Relaxed structures from a DFT study of the gas-phase reaction RuO4 + Si(OH)2(OSiH3)2 → RuO3(OSi(OH)(OSiH3)2)(OH); second reactant: a molecular model of a geminal silanol, surface modeled: silica

They can include metastable forms and fragments. Learned potentials proposed many of the starting structures.

A free molecule (8 H, 8 O, 1 Ru and 3 Si atoms, triplet), relaxed in ωB97X-D3(BJ):
20
pbc="F F F"
Ru -0.704 -1.923 -1.538
O 0.653 -3.171 -1.257
H 1.124 -2.869 -0.46
O -2.098 -2.428 -0.893
O -0.59 -2.472 -3.233
O -0.898 -0.332 -2.344
O 0.275 -1.016 -0.19
Si 0.356 0.618 0.052
O 1.23 1.365 -1.1
H 0.859 1.409 -1.987
O 1.128 0.83 1.45
Si 2.596 1.396 1.941
H 2.691 1.167 3.403
H 2.706 2.847 1.651
H 3.683 0.663 1.246
O -1.149 1.211 0.111
Si -2.635 0.773 0.667
H -2.505 -0.381 1.593
H -3.238 1.927 1.374
H -3.483 0.386 -0.487

A free molecule (8 H, 8 O, 1 Ru and 3 Si atoms, singlet), relaxed in ωB97X-D3(BJ):
20
pbc="F F F"
Ru -0.716 -1.916 -1.596
O 0.645 -3.153 -1.247
H 1.077 -2.826 -0.437
O -2.123 -2.385 -0.943
O -0.606 -2.63 -3.206
O -0.887 -0.315 -2.316
O 0.236 -1.024 -0.199
Si 0.365 0.6 0.072
O 1.23 1.356 -1.083
H 0.822 1.461 -1.948
O 1.182 0.758 1.453
Si 2.619 1.399 1.936
H 2.746 1.153 3.392
H 2.645 2.859 1.669
H 3.739 0.741 1.217
O -1.12 1.234 0.19
Si -2.627 0.773 0.66
H -2.537 -0.396 1.572
H -3.273 1.911 1.354
H -3.417 0.399 -0.539
